## ordered Cd0.625Zn0.375Se0.75Te0.25 (space group R3m, #160), neutral interstitial Te (Te_i), calculated in a cell of 48 atoms
HSEsol results
calculated largest eigenvalue gap in the neighborhood of the Fermi level: 0.657 eV
calculated E_gap (HOMO-LUMO): 0.657 eV

## CsTlSe2 (space group I4/mcm)
hybrid DFT (HSE06) results
elastic stiffness coefficient c44: 6.78 GPa
ν (Hill average): 0.272
longitudinal wave speed cL in a polycrystal: 2.254 km/s
transverse sound velocity vt of the polycrystalline aggregate: 1.262 km/s
θD from elastic constants: 127.5 K

## BaSrCuGe (space group R3m, #160), (11-20) slab, d_slab = 8.6 Å
DFT-PBEsol results
density of states within about 0.2 eV of the Fermi energy: 0.750 states/eV per atom

## Ti2Pt3Pd3 (space group P6_3/mmc, #194), neutral Pd on the Ti site (Pd_Ti) (site 1 of 2), 48-atom supercell, referenced to the pure elements
hybrid DFT (HSE06) results
remark: doubtful: it includes the strain energy of another functional's geometry
E_f: 3.69 eV

## wolframite-type GaTaO4 (space group P2/c), Ni substituting for Ga, 12.5% Ni
DFT-PBEsol results
net μ_spin per cell: 1 μB
maximum local spin moment: 0.738 μB

## Ga2Al2N3As (space group P1, #1)
DFT (r2SCAN) results
lattice constant a: 3.328 Å
cell parameter along the b axis: 5.879 Å
lattice parameter c: 11.41 Å

## L12 TaRh3 (space group Pm-3m), Bi substituting for Ta, 1 in 8
hybrid DFT (HSE06) results
density of states within about 0.4 eV of the Fermi energy: 0.386 states/eV per atom

## MgPtIn (space group F-43m, #216), (110) slab, d_slab = 13.4 Å
DFT (r2SCAN) results
surface energy γ: 1.01 J m⁻²